Simulation summary

amorphous In-Ga-Zn-O (In:Ga:Zn = 3:1:2), O atom (bonded to 2 In and 1 Zn; 3.19 Å from the defect) at an O vacancy holding one H (charge -1; as H on metal; the missing O was bonded to 1 In and 3 Zn; nearest metals Zn at 1.7 Å, Zn at 1.9 Å, In at 2.0 Å, Zn at 2.1 Å and Zn at 3.3 Å) by LAK on r²SCAN geometries (remark: such values missed their lab check; a learned potential made the glass; it may ionize in a larger cell; metals trap two of the electrons, and in HSE06 such forms are almost never as stable as charge +1) => nuclear quadrupole coupling constant C_Q of ¹⁷O 5.10 MHz
Ga2O3 (amorphous), Ga atom (bonded to 4 O; 3.11 Å from the defect) at an O vacancy (charge +2; the missing O was bonded to 4 Ga; nearest metals Ga at 2.1 Å, Ga at 2.1 Å, Ga at 2.3 Å, Ga at 2.4 Å and Ga at 3.1 Å) by LAK on r²SCAN geometries (remark: such values missed their lab check; a learned potential made the glass) => nuclear quadrupole coupling constant C_Q of ⁷¹Ga 22.2 MHz
dimerized Si0.5Ge0.5(100) with OH at the Si end and H at the Ge end of each dimer, on alternating sides of the row, etch step (*Ge)2(*GeH)Si(OH) + HF(g) + HF(g) → (*Ge)2SiF(OH) + *GeH2 + HF(g) (HF breaking the Si-Ge dimer bond, with a second HF as the proton's relay), Si site with initial bond lengths Si-O 1.66 Å and Si-Ge 2.39, 2.39, 2.46 Å, breaking the 2.46 Å bond, 1.22 nm² cell by r²SCAN+rVV10 (remark: one random arrangement of the alloy) => zero-point vibrational energy (ZPVE) correction to the barrier height from the adsorbed state -0.15 eV, ΔZPE (separated reactants → TS) 0.02 eV, zero-point energy correction to the co-adsorption energy of the two reactant molecules 0.17 eV, ZPE contribution to the overall reaction energy (reactants and products both separated) 0.03 eV
InGaZnO4 (amorphous, surface OH: 6.9 nm⁻²), band of the antisymmetric deformation of CH3 bonded to Al (2 modes per cell) at the reacting site before the step O-AlMe(OiPr)* + H2O → O-Al(OH)(OiPr)* + CH4 (earlier: AlMe2(OiPr) monomer binds at O-H and loses Me as CH4), cell area 1.2 nm² by PBEsol (remark: such values missed their lab check in r2SCAN+rVV10; one small patch, and a learned potential made the glass) => intensity-weighted mean harmonic frequency 1376 1/cm
monoclinic O2Zr in P2_1/c, No. 14, point defect S_O, charge -1, spin 1/2, on the O site with 3 Zr at a mean 2.09 Å, about C1 symmetry, nucleus: S with 4 Zr at 2.39 to 3.07 Å and 2 O at 2.69 to 2.72 Å, part of the defect, 2.42 Å from the atom with the most spin by r²SCAN on HSE06 geometries => e²Qq/h of ³³S -7.10 MHz, spin density integrated over the atom's Voronoi cell 0.012 electrons
alpha-BW in I4_1/amd, No. 141, (110) single crystal, transport along [1-10], fully diffuse surface scattering (p = 0) by r²SCAN + a Boltzmann size-effect model (remark: not checked against measurements; its bulk resistivity comes from a calculation that missed its lab check) => electrical resistivity at T = 295 K for a square cross-section interconnect line with 5 nm width 27.0 micro-ohm cm, electrical resistivity at T = 295 K for a square cross-section interconnect line with 10 nm width 20.1 micro-ohm cm, electrical resistivity at T = 295 K for a square cross-section interconnect line with 20 nm width 16.5 micro-ohm cm
Ta3N5 in Cmcm, Mn on Ta's site, on the 8f site with 6 N neighbours at a mean 2.09 Å by r²SCAN with HSE06 band edges (remark: a lower state may be missing; a further charge may be stable; this method missed its lab check) => q_min (lowest stable charge state) -2 e
amorphous In-Ga-Zn-O (In:Ga:Zn = 3:2:1), Ga atom (bonded to 4 O; 3.74 Å from the defect) at an O vacancy (charge +2; the missing O was bonded to 2 In and 1 Ga; nearest metals Ga at 2.1 Å, In at 2.4 Å, In at 2.4 Å, In at 3.5 Å and Ga at 3.7 Å) by HSE06 on r²SCAN geometries (remark: such values missed their lab check; a learned potential made the glass) => nuclear quadrupole coupling constant C_Q of ⁷¹Ga 4.8 MHz
rutile O2Sn, point defect N_O, spin state with total moment 0 μB for defect charge +5 and 1 μB for defect charge +4 by r2SCAN (remark: it has rearranged away from the named sites; the same atoms are lower as another defect; an unsure charge correction; one charge would lose its carrier to a band; such values missed their lab check) => effective phonon frequency ħΩ for charge state +5 in the +5/+4 configuration coordinate diagram 23 meV, relaxation energy in charge state +4, from the equilibrium geometry of charge state +5 1.43 eV, Huang–Rhys factor for lattice relaxation after the charge-state change +5 → +4, evaluated in charge state +4 48, effective phonon frequency ħΩ for charge state +4 in the +5/+4 configuration coordinate diagram 26 meV
near-interface oxygen vacancy in a-ZrO2/a-Al2O3, 1.9 Å from interface 1 in a-Al2O3, coordinated by 3 Al, E_F at the a-ZrO2 VBM, chemical potential referenced to O2 molecules by r2SCAN (remark: one site in one model; not converged with the cell's size; a lower structure may be missing; not checked against measurements) => E_form(q = +2) -0.91 eV
SiH2I* on Si-terminated NbSi2(10-12) precovered by CH3O* at 7.8 nm⁻², surface cell area 1.53 nm² by rev-vdW-DF2 (remark: this method missed its lab check on clean surfaces; the surface itself rearranges; the layer rearranges into a higher form than its reference, and a lower one may exist; an adsorbed state may be short-lived; a bond is so stretched that an adsorbate may be little more than its pieces; the clean surface was searched harder than the layer) => adsorption energy relative to that on the clean surface (positive = destabilized) 1.77 eV
zinc-blende GaP in F-43m, No. 216, point defect Mo_Ga, spin state with total moment 2 μB for defect charge +1 and 1 μB for defect charge 0 by HISS (remark: such values missed their lab check) => full width at half maximum of the emission band at 0 K for electron capture at charge +1 0.13 eV, PL band width W(0 K) for hole capture by the 0 state 0.13 eV
wurtzite GaN in P63mc, Mn on Ga's site next to a vacancy of Ga, charge 0, spin 5/2, about Cs symmetry, nucleus: Mn with 4 N at 1.72 to 1.98 Å, part of the defect and with the most spin by PBEsol on HSE06 geometries (remark: may be spin-contaminated; not a gapped ground state in this method) => spin density integrated over the atom's Voronoi cell 2.724 electrons
zinc-blende GaSb in F-43m, No. 216, point defect W_Ga, net charge: +1, unpaired electrons: 2, free-carrier scattering omitted by PBEsol (partly with r²SCAN force constants) + T-matrix and Boltzmann transport (remark: the same calculation in r2SCAN missed its lab check on dopants that give free carriers; the defect's scattering is probably a little low; leaves out scattering by the defect's spin or reorientation; the host's gap nearly or wholly closes in this functional) => defect density required to reduce the lattice thermal conductivity by 10% at 300 K 4.7e+18 cm^-3, defect density required to reduce the lattice thermal conductivity by 50% at 300 K 8.7e+19 cm^-3
amorphous In-Ga oxide (In:Ga = 2:1), Ga atom (bonded to 5 O; 3.71 Å from the defect) at interstitial H (charge -1; as H on metal; nearest metals In at 1.8 Å, In at 1.9 Å, In at 2.9 Å, In at 3.0 Å and Ga at 3.7 Å) by HSE06 on r²SCAN geometries (remark: such values missed their lab check; a learned potential made the glass; usually not the lowest form at this charge) => nuclear quadrupole coupling constant C_Q of ⁷¹Ga 24.4 MHz
P solute at the Σ5(310)[001] STGB in bcc W, 1 solute atom per 0.79 nm² by RPBE (remark: the same calculation in r2SCAN missed its lab check) => minimum segregation energy over all sites, relative to a substitutional site in bulk W (negative if bound) -2.57 eV
bixbyite In2O3 in Ia-3, Si on In's site next to interstitial O, charge +1, C1 symmetry, local vibrational mode: the 5th highest of 5 found about its light atoms by r2SCAN (remark: may lie within the host's longitudinal optical band) => fractional contribution to the kinetic energy of the mode from one oxygen atom located 1.76 Å from the defect silicon 0.10, fractional contribution to the kinetic energy of the mode from one oxygen atom located 1.93 Å from the defect silicon 0.10, mode KE fraction on one nearby O 0.09, proportion of the vibrational mode's kinetic energy localised on the oxygen of the defect 0.09, fractional contribution to the kinetic energy of the mode from one oxygen atom located 1.72 Å from the defect silicon 0.09, mode kinetic energy fraction on O at 1.47 Å from the defect's O 0.08
hexagonal La2O3, point defect C_La, spin state with total moment 0 μB for defect charge +1 and 1 μB for defect charge 0 by DD-r²SCAN (remark: one charge is never the lowest (negative U)) => mass-weighted displacement ΔQ between charge states +1 and 0 3.41 amu^½ Å, max. atomic displacement, +1/0 0.19 angstrom
amorphous In-Ga-Zn oxide (In:Ga:Zn = 2:1:2), O atom (bonded to 2 In and 2 Zn; 2.36 Å from the defect) at an O vacancy (charge +2; the missing O was bonded to 2 In, 1 Ga and 1 Zn; nearest metals Ga at 1.6 Å, Zn at 1.9 Å, In at 2.5 Å, In at 2.7 Å and In at 3.3 Å) by r2SCAN (remark: such values missed their lab check; a learned potential made the glass; includes a lasting rearrangement of the glass) => nuclear quadrupole coupling constant C_Q of ¹⁷O -3.07 MHz, electric field gradient asymmetry parameter 0.73
gas-phase protolysis WH2Cp2 + CH3SH → WH(CH3S)Cp2 + H2 by ωB97M-V//ωB97X-D3(BJ) (remark: this method missed its lab check on activation energies) => activation enthalpy ΔH‡ at 298 K for the singlet pathway from isolated reactants 207.1 kJ mol⁻¹
initially bare Ge(100), with buckled dimers (p(2×2)), then modified (added HCl: 1.6 per nm²), recoil ejection of H from the surface, kick along the outward normal to the H atom, which has 1 H-Ge bond to the surface and lies 0.51 Å below the highest atom, 1.28 nm² cell at 0 K by r²SCAN molecular dynamics (remark: not checked against measurements) => outward kinetic energy of escaped hydrogen (estimated, 3.286 eV recoil) 0.08 eV, outward kinetic energy of escaped hydrogen (estimated, 4.704 eV recoil) 1.53 eV
BN in P6_3/mmc, No. 194, layered hexagonal form, [10-10] tension, lateral stresses zero by r²SCAN+rVV10 => lowest phonon frequency at 15% tensile strain (small-supercell wavevectors, translational modes excluded, negative if imaginary) 1.84 THz
NbP in I4_1md, No. 109, freestanding (112) thin film (t = 1.09 nm), 10-atomic-layer slab with inequivalent surfaces, ordered N overlayer adsorbed on the Nb-terminated top at a coverage of 3.4 atoms nm⁻², current in the [11-1] direction at 300 K by RPBE on rescaled r²SCAN geometries (remark: not checked against measurements; functionals differ widely on its moments) => width-normalised Sharvin conductance G_Sh/W 2.29 G₀/nm, ballistic conductance per unit cross-sectional area 0.162 ×10¹⁵ S/m², ballistic conductance per unit area relative to bulk 4.38, electrical conductivity normalized to the bulk value for the same constant relaxation time 2.29, majority-spin fraction of the ballistic conductance 48 %, ballistic conductance normalized to the clean-film value in the same crystallographic direction 0.998
Si(110) surface capped with one H per outermost atom and then modified by adding HF at an areal density of 0.8 nm⁻², recoil ejection of F from the surface, F recoil perpendicular to and away from the surface, outermost site, 1 F–Si surface bond, cell area 1.25 nm², 0 K by r2SCAN (remark: on a coarse k-mesh that may miss the band edges) => calculated band-gap energy of the slab before the impulse is applied 2.13 eV
GaMe3 adsorbed on bare 4H-SiC(11-20), coverage 0.93 per nm², intact by HSE06-D3//r²SCAN+rVV10 (remark: the same calculation in r2SCAN+rVV10 missed its lab check; partly dissociated, with a bond stretched by over 18%; at best metastable, as a reacted form is lower in r2SCAN+rVV10) => adsorption energy (negative if bound) -2.80 eV
aqueous conversion of [Cd(SO4)2(H2O)4]²⁻ (octahedral, singlet, ligand bound by 2 sulfuryl O) to [Cd(SO4)2(H2O)5]²⁻ (pentagonal bipyramidal, singlet, ligand bound by 2 sulfuryl O), balanced by liquid water; ligand, in any protonation state: sulfate by ωB97M-V/SMD//B3LYP-D4 with no outer waters (remark: not checked against measurements) => ΔG° at 25 °C 18.9 kJ mol⁻¹
the third transition state in the aqueous cleavage of the Si-N bond of Si(NH2)(OH)2-NHSiH3 (a cluster model of silicon nitride) by OH⁻ with N(CH3)4⁺, 3 further explicit waters, etchant at 1 mol/L, its parts already together, associative path; at this point: Si-N breaks and 2 H transfers by ωB97M-V/SMD//B3LYP-D4 => Si-N Wiberg bond order (bond to the leaving group) 0.47, intrinsic atomic orbital (IAO) charge on the Si center 1.78 e, IAO charge q(N) of the leaving atom -1.05 e
corundum (Al2O3), La_Al-Y_Al associate, charge +1, spin 1/2, about C1 symmetry, nucleus: O with 4 Al at 1.86 to 1.98 Å, 2.61 Å from the atom with the most spin by HSE06 => isotropic ¹⁷O hyperfine constant A_iso -2.49 MHz, anisotropic ¹⁷O hyperfine coupling constant b (A∥ = a + 2b) -3.62 MHz, electric quadrupole interaction constant eQV_zz/h of O-17 2.29 MHz, asymmetry parameter η 0.58, spin density integrated over the atom's Voronoi cell 0.018 electrons, site-projected net spin of p character (PAW sphere) 0.017 electrons
gaseous Se(NH2)(NHtBu), name: amido(tert-butylamido)selenium by PBE0-D3(BJ)//ωB97X-D3(BJ) (remark: not checked against measurements) => vertical ionisation energy (VIE) 8.32 eV
SiH3CH3 adsorbed on Si-terminated PtSi(011) (axes b < a < c) precovered with 4.4 PF3 per nm², 1.58 nm² cell by optB88-vdW//rev-vdW-DF2 (remark: the same calculation in rev-vdW-DF2 missed its lab check on clean surfaces; the layer rearranges into a lower form than its reference; the search may have missed a lower arrangement of the layer) => adsorption energy E_ads (negative = bound) -0.47 eV, adsorption energy relative to that on the clean surface (positive = destabilized) -0.09 eV
hydroxylated monoclinic HfO2(-111), with 2.3 terminal OH and 2.3 bridging OH per nm², band of the Hf-O stretch of OH bonded to Hf (one mode per cell) at the reacting site before the step O-H* + O-Hf(OH)3* → (O)2Hf(OH)2* + H2O (earlier: HfCl4 binds at O-H and loses Cl as HCl, then H2O replaces the grafted group's Cl with OH, releasing HCl (three times)), 1.3 nm² cell by rev-vdW-DF2 (remark: not checked against measurements) => IR intensity per cell with the field normal to the surface 3.7 km/mol
wet-etch cleavage of the Si–As linkage in SiF3–AsH2 by OH⁻ in aqueous solution, a cluster model for arsenic-doped silicon, 1 M etchant, 3 more waters treated explicitly, associative channel by r²SCAN-D4/SMD//B3LYP-D4 (remark: this method missed its lab check; in ωB97M-V/SMD it lies below a neighboring minimum, so is no barrier from that side) => free energy of the third activated complex (H transfer) relative to the sum of the individual reactant free energies at 25 °C -39.9 kJ mol⁻¹, ΔG(TS4) vs. separated reactants (H transfer, 25 °C) -37.3 kJ mol⁻¹